transition-state theory on rev-vdW-DF2//r²SCAN+rVV10 (no better than guessing on published processes) predicts that the initial uptake of tetrakis(dimethylamido)hafnium after the inhibitor 3-hexyne (100 Pa; a layer with a one-molecule gap in each cell wherever it stays) on bare TiN(100) versus amorphous HfO2 with 6.7 OH per nm² (precursor at 10 Pa) (remark: this method missed its lab check on sticking probabilities; first steps on ideal surfaces, not a film's selectivity; one patch of a glass that a learned potential made; this approach missed its lab check on selectivity) has a log10 of the uptake rate on TiN(100) over that on HfO2 (150 °C) of 0.0 and a log10 of the uptake rate on TiN(100) over that on HfO2 (250 °C) of 0.0.
HSE06 on r²SCAN geometries gives an O atom (bonded to 1 In, 1 Ga and 1 Zn; 2.64 Å from the defect) at an O vacancy (charge 0; the missing O was bonded to 2 In and 1 Ga; nearest metals Ga at 1.9 Å, In at 1.9 Å, In at 2.4 Å, Zn at 3.3 Å and Zn at 3.4 Å) in amorphous InGaZnO4 of low density (4.75 g/cm³) (remark: such values missed their lab check; a learned potential made the glass; the structure isn't a minimum in HSE06) a quadrupole coupling C_Q of ¹⁷O of 5.17 MHz.